When the reaction O(surface) + Br2(g) → 2 Br(surface) + 1/2 O2(g) on initially bare amorphous Al2O3, after replacing 5.4 O per nm² by 2 Br each (1.11 nm² cell) is calculated with RPBE//r²SCAN+rVV10 (remark: not checked against measurements; a rebuilt layer, which a real surface needn't reach; one patch of a glass that a learned potential made; the slab may be too thin), the mean reaction energy between zero coverage and this coverage is 0.99 eV.

When the reaction H2S(g) → S(surface) + H2(g) on (112̄0) face of 4H-SiC, initially bare, after uptake of 14.9 S per square nanometre (1.07 nm² cell) is calculated with rev-vdW-DF2//r²SCAN+rVV10 (remark: r2SCAN+rVV10 missed its lab check on metals; a rebuilt layer, which a real surface needn't reach), the mean reaction energy between zero coverage and this coverage is -0.62 eV.

When the reaction NH2(surface) + HBr(g) → Br(surface) + NH3(g) on (0001) surface of GaN, three quarters of its topmost gallium atoms capped by NH₂ and the remainder by NH₃, after exchanging 8.6 NH₂ per square nanometer for bromine (1.05 nm² cell) is calculated with rev-vdW-DF2//r²SCAN+rVV10 (remark: not checked against measurements; a rebuilt layer, which a real surface needn't reach; the polar slab has an unscreened field), the mean reaction energy between zero coverage and this coverage is -0.61 eV.

We ran rev-vdW-DF2//r²SCAN+rVV10 on the reaction OH(surface) + HCl(g) → Cl(surface) + H2O(g) on rearranged form of hydroxylated tetragonal SrTiO3(001), SrO-ended, with OH that bridge two Sr and lattice OH, after replacing 5.0 OH per nm² by Cl (1.21 nm² cell) (remark: not checked against measurements; a rebuilt layer, which a real surface needn't reach) and found that its mean reaction energy between zero coverage and this coverage is -0.73 eV and its mean ΔE_rxn from 3.3 nm⁻² up to this coverage is -0.44 eV.

When the reaction H(surface) + 1/2 Cl2(g) → Cl(surface) + 1/2 H2(g) on Ge(111), with one H on each top Ge atom, after replacing 4.8 H per nm² by Cl (1.25 nm² cell) is calculated with RPBE//r²SCAN+rVV10 (remark: r2SCAN+rVV10 missed its lab check on metals), the mean reaction energy between zero coverage and this coverage is -1.36 eV.

When the reaction O(surface) + 1/2 S2(g) → S(surface) + 1/2 O2(g) on initially bare α-MoO3(010), after replacing 0.8 O per nm² by S (1.29 nm² cell) is calculated with r²SCAN+rVV10 (remark: not checked against measurements; the slab may be too thin), the mean reaction energy between zero coverage and this coverage is 1.55 eV.

When the reaction HF(g) → HF(surface, split or whole) on (0001) face of β-Si₃N₄ (6.0 NH₂ + 6.0 NH per nm²) after adsorption of 2.7 HF per nm² (1.50 nm² cell) is calculated with r²SCAN+rVV10 (remark: not checked against measurements), the mean ΔE_rxn from 1.3 nm⁻² up to this coverage is -1.05 eV.

When the reaction HCl(g) → HCl(surface, split or whole) on initially bare GaAs(110), after adsorbing 6.7 HCl per nm² (1.35 nm² cell) is calculated with r²SCAN+rVV10 (remark: this method missed its lab check on metals; a rebuilt layer, which a real surface needn't reach), the mean reaction energy between zero coverage and this coverage is -1.09 eV and the mean ΔE_rxn from 4.4 nm⁻² up to this coverage is -0.26 eV.

We ran HSE06//r²SCAN+rVV10 on the reaction O(surface) + Cl2(g) → 2 Cl(surface) + 1/2 O2(g) on initially bare m-WO₃(001) after substitution of 0.9 O/nm² by 2 Cl per O removed (1.08 nm² cell) (remark: not checked against measurements) and found that its mean reaction energy between zero coverage and this coverage is 0.77 eV.

When the reaction O(g) → O(surface) on Ta(110) slab, initially bare, with O surface coverage of 6.5 atoms per square nanometre (0.92 nm² cell) is calculated with RPBE//r²SCAN+rVV10 (remark: r2SCAN+rVV10 missed its lab check), the mean reaction energy between zero coverage and this coverage is -7.43 eV.

We ran r²SCAN+rVV10 on the reaction HCl(g) → Cl(surface) + 1/2 H2(g) on Cl adsorbed on clean ZrN(100), coverage 1.2 nm⁻² (0.84 nm² cell) (remark: not checked against measurements) and found that its mean reaction energy between zero coverage and this coverage is -2.58 eV.

We ran RPBE//r²SCAN+rVV10 on the reaction HCl(g) → Cl(surface) + 1/2 H2(g) on Si(111)(2×2) + 2.6 Cl/nm², adsorbed on the bare adatom–rest-atom surface (1.53 nm² cell) (remark: r2SCAN+rVV10 missed its lab check on metals; a rebuilt layer, which a real surface needn't reach) and found that its mean reaction energy between zero coverage and this coverage is -1.53 eV.

We ran rev-vdW-DF2//r²SCAN+rVV10 on the reaction 1/2 H2(g) → H(surface) on clean (111) surface of cubic bixbyite In₂O₃ following hydrogen adsorption to a coverage of 6.8 atoms/nm² (1.78 nm² cell) (remark: not checked against measurements; a rebuilt layer, which a real surface needn't reach; electrons probably enter the slab's conduction band, so it's sensitive to the cell and method) and found that its mean reaction energy between zero coverage and this coverage is -0.37 eV and its mean ΔE_rxn from 4.5 nm⁻² up to this coverage is -0.36 eV.

We ran RPBE//r²SCAN+rVV10 on the reaction H2O(g) → O(surface) + H2(g) on Nb(110) slab, initially bare, with O surface coverage of 13.0 atoms per square nanometre (0.92 nm² cell) (remark: r2SCAN+rVV10 missed its lab check) and found that its mean reaction energy between zero coverage and this coverage is -1.64 eV.

When the reaction H(surface) + 1/2 F2(g) → F(surface) + 1/2 H2(g) on diamond(100)-(2×1), with one H on each dimer atom, after replacing 4.0 H per nm² by F (1.01 nm² cell) is calculated with rev-vdW-DF2//r²SCAN+rVV10 (remark: r2SCAN+rVV10 missed its lab check on metals), the mean reaction energy between zero coverage and this coverage is -2.07 eV.

When the reaction O(surface) + 2 HF(g) → 2 F(surface) + H2O(g) on rearranged form of fluorinated wurtzite ZnO(10-10), with F, after replacing 1.5 O per nm² by 2 F each (1.34 nm² cell) is calculated with r²SCAN+rVV10 (remark: not checked against measurements; a rebuilt layer, which a real surface needn't reach), the mean reaction energy between zero coverage and this coverage is -1.01 eV and the mean ΔE_rxn from 0.7 nm⁻² up to this coverage is -1.11 eV.

When the reaction OH(surface) + 1/2 F2(g) → F(surface) + 1/2 O2(g) + 1/2 H2(g) on α-quartz SiO2(10-10) with 7.6 vicinal silanols per nm², after replacing 7.6 OH per nm² by F (1.31 nm² cell) is calculated with RPBE//r²SCAN+rVV10 (remark: not checked against measurements), the mean reaction energy between zero coverage and this coverage is -0.62 eV.

When the reaction 1/2 Cl2(g) → Cl(surface) on Pd(100) slab, initially bare, with Cl surface coverage of 6.6 atoms per square nanometre (1.21 nm² cell) is calculated with RPBE//r²SCAN+rVV10 (remark: r2SCAN+rVV10 missed its lab check; its electronic state is in doubt; r2SCAN+rVV10's magnetism here may be an artefact), the mean reaction energy between zero coverage and this coverage is -1.19 eV and the mean ΔE_rxn from 3.3 nm⁻² up to this coverage is -0.88 eV.

We ran (RPA+rSE)@PBEsol//r²SCAN+rVV10 on the reaction OH(surface) + HBr(g) → Br(surface) + H2O(g) on OH-covered m-ZrO₂(001) with 7.5 nm⁻² bridge-bonded OH, after one-for-one Br-for-OH exchange of 5.6 OH nm⁻² (1.07 nm² cell) (remark: not checked against measurements; rSE may overbind here) and found that its mean reaction energy between zero coverage and this coverage is 0.07 eV.

When the reaction HI(g) → I(surface) + 1/2 H2(g) on Au(100) slab, initially bare, with I surface coverage of 8.9 atoms per square nanometre (1.34 nm² cell) is calculated with rev-vdW-DF2//r²SCAN+rVV10 (remark: r2SCAN+rVV10 missed its lab check; a rebuilt layer, which a real surface needn't reach), the mean reaction energy between zero coverage and this coverage is -0.83 eV.

We ran rev-vdW-DF2//r²SCAN+rVV10 on the reaction 1/2 I2(g) → I(surface) on Pt(111) slab, initially bare, with I surface coverage of 11.2 atoms per square nanometre (0.80 nm² cell) (remark: r2SCAN+rVV10 missed its lab check; a rebuilt layer, which a real surface needn't reach; r2SCAN+rVV10's magnetism here may be an artefact) and found that its mean ΔE_rxn from 7.5 nm⁻² up to this coverage is -0.31 eV.

When the reaction 1/2 I2(g) → I(surface) on Ru(0001) slab, initially bare, with I surface coverage of 4.0 atoms per square nanometre (0.76 nm² cell) is calculated with r²SCAN+rVV10 (remark: this method missed its lab check), the mean reaction energy between zero coverage and this coverage is -2.78 eV and the mean ΔE_rxn from 1.3 nm⁻² up to this coverage is -2.80 eV.

We ran rev-vdW-DF2//r²SCAN+rVV10 on the reaction HF(g) → F(surface) + 1/2 H2(g) on Rh(100) slab, initially bare, with F surface coverage of 0.9 atoms per square nanometre (1.15 nm² cell) (remark: r2SCAN+rVV10 missed its lab check) and found that its mean reaction energy between zero coverage and this coverage is -0.12 eV.

We ran RPBE//r²SCAN+rVV10 on the reaction N(g) → N(surface) on Mo(211) slab, initially bare, with N surface coverage of 12.4 atoms per square nanometre (0.97 nm² cell) (remark: r2SCAN+rVV10 missed its lab check; a rebuilt layer, which a real surface needn't reach; r2SCAN+rVV10's magnetism here may be an artefact) and found that its mean reaction energy between zero coverage and this coverage is -6.08 eV.

We ran RPBE//r²SCAN+rVV10 on the reaction H2S(g) → S(surface) + H2(g) on Ir(100) slab, initially bare, with S surface coverage of 0.9 atoms per square nanometre (1.18 nm² cell) (remark: r2SCAN+rVV10 missed its lab check) and found that its mean reaction energy between zero coverage and this coverage is -2.25 eV.

We ran RPBE//r²SCAN+rVV10 on the reaction N(g) → N(surface) on initially bare W(110), after adsorbing 14.2 N per nm² (0.85 nm² cell) (remark: r2SCAN+rVV10 missed its lab check; a rebuilt layer, which a real surface needn't reach) and found that its mean reaction energy between zero coverage and this coverage is -5.98 eV.

We ran RPBE//r²SCAN+rVV10 on the reaction HBr(g) → Br(surface) + 1/2 H2(g) on initially bare Ag(111), after adsorbing 6.9 Br per nm² (0.86 nm² cell) (remark: r2SCAN+rVV10 missed its lab check; a rebuilt layer, which a real surface needn't reach) and found that its mean reaction energy between zero coverage and this coverage is -0.42 eV.

We ran RPBE//r²SCAN+rVV10 on the reaction HF(g) → HF(surface, split or whole) on fluorinated monoclinic HfO₂(1̄11) (restructured, F-bearing) after a surface uptake of 6.1 HF nm⁻² (1.31 nm² cell) (remark: not checked against measurements; a rebuilt layer, which a real surface needn't reach) and found that its mean reaction energy between zero coverage and this coverage is -0.82 eV and its mean ΔE_rxn from 4.6 nm⁻² up to this coverage is -0.69 eV.

We ran RPBE//r²SCAN+rVV10 on the reaction 1/2 O2(g) → O(surface) on initially bare RuAl(110), after adsorbing 12.0 O per nm² (1.00 nm² cell) (remark: r2SCAN+rVV10 missed its lab check; a rebuilt layer, which a real surface needn't reach; r2SCAN+rVV10's magnetism here may be an artefact) and found that its mean ΔE_rxn from 8.0 nm⁻² up to this coverage is -3.06 eV.